Computed values

Calculations on cadmium substituting for tin in rutile tin dioxide with DD-RSH-CAM (remark: further charges may be stable) yield a zero-phonon line energy E_ZPL for capture of an electron by the defect with charge -1 of 2.18 eV, a structural relaxation energy after a defect of charge -1 captures an electron of 0.66 eV, an average phonon energy for electron capture in charge state -1 of 66 meV, a S (Huang–Rhys, lower bound) for e⁻ capture at q = -1 of 10.0, a classical electron capture barrier for charge state -1 of 0.87 eV and an emission peak energy for radiative electron capture in charge state -1 of 1.52 eV. Calculations on Sb1 Si1 Te3 (space group #148) with r2SCAN+rVV10 yield an exfoliation energy (E_exf) of 16.9 meV/Å², an exfoliation energy of 76 meV atom⁻¹ and a monolayer IP of 5.12 eV. Calculations on a sulfur self-interstitial in platinum disulfide (space group #166) (at the chemical potential limit most favorable to the defect) with r2SCAN+rVV10 with HSE06 band edges (remark: further charges may be stable) yield a formation energy for EF in the middle of the band gap of 0.71 eV. With r2SCAN, we obtain for interstitial nitrogen (N_i) diffusion in α-quartz silica (q=-3) (remark: r2SCAN's barrier changed by +0.39 eV from the smaller supercell to the larger, so it may not be converged in the cell's size; In r2SCAN another form that isn't compact lies up to 0.2 eV below the one that the barrier counts from; The lowest form's or the saddle's largest moves, in the smaller cell and then in HSE06, add up to over 0.8 Å, so HSE06's value is less sure) a migration barrier in all three dimensions of 1.86 eV. With r2SCAN with HSE06 band edges, we obtain for nitrogen substituting for oxygen in YAG (YAG) (space group #230) an emission bandwidth at 300 K for electron capture by a center of charge 0 of 0.74 eV. Calculations on the (0001) surface of N1 O1 Zr6 (space group #148) (half a layer of O termination above 3 Zr) with r2SCAN yield a half the trace of the surface stress tensor (tensile positive) of 0.9 N/m. Calculations on the (2-21) surface of Mo1 N2 Na4 O2 (space group #2) (Na (out of Na4MoO2) termination above N, Na3MoO2 (out of Na4MoO2) and N, from the bulk band edges) with r2SCAN yield an IP of 4.00 eV. Calculations on Hg/Mg site exchange in ordered Mg0.5Hg0.5Se (space group #156) (charge: 0) with r2SCAN+rVV10 yield a site-exchange energy for two neighboring atoms of -0.02 eV. With r2SCAN+rVV10 with HSE06 band edges, we obtain for Tl on Se's site in TlDySe2 (space group R-3m) (in the growth that favours it most) (remark: further charges may be stable) a formation energy in the -3 charge state with the Fermi level at the valence band maximum of 5.84 eV. Calculations on the (100) surface of HoFeO3 (space group Pnma) (ending in 2 O over Ho, from the bulk band edges) with HSE06 (remark: 4f levels left out) yield an electron affinity χ of 3.25 eV. With r2SCAN with HSE06 band edges, we obtain for Ga vacancy in Zn2GaPN4 (space group I-4) an unpaired-electron count n_unp at a net charge of +3 of 0.00, an unpaired-electron count n_unp at a net charge of +1 of 0.00, an unpaired-electron count n_unp at a net charge of 0 of 3, an unpaired-electron count n_unp at a net charge of -1 of 2, an unpaired-electron count n_unp at a net charge of -2 of 1 and an unpaired-electron count n_unp at a net charge of -3 of 0.00. With DD-RSH-CAM, we obtain for a hydrogen interstitial defect in Mo1 O6 Te1 (space group #148) a trap level Et − Ev (+/−) of 3.29 eV and a trap depth Ec − Et (+/−) of 0.17 eV. Calculations on the (100) surface of ordered W0.75Mo0.25 (space group #225) (half a layer of WMo termination above 2 W) with r2SCAN yield an E_surf of 4.05 J/m^2. With r2SCAN, we obtain for the (01-12) surface of Ca4 O6 Ru1 (space group #167) (O termination above 2 Ca, from the bulk band edges) an IP of 3.72 eV. With r2SCAN, we obtain for the (100) surface of In4 Rh2 Y5 (space group #55) (Y termination above In, Rh, Y, Rh, In, Y, In and Y and, on the other side, In termination above 2 Y) a mean specific surface energy of 1.24 J/m^2 and an average tensile surface stress (τ11 + τ22)/2 of 0.5 N/m. With r2SCAN, we obtain for the (102) surface of F7 Rh1 Sr2 (space group #14) (F termination above 4 F and SrRh, from the bulk band edges) an IP of 6.87 eV.